Computed values

CsGeBr2Cl (010) in Cm (8.0 Å film) was studied in DFT-r2SCAN, where its mean distance to the closest neighbouring atom equals 2.669 angstrom, its film thickness t from the outermost nuclear positions equals 7.280 angstrom and its minimum distance between any two atoms equals 2.336 angstrom.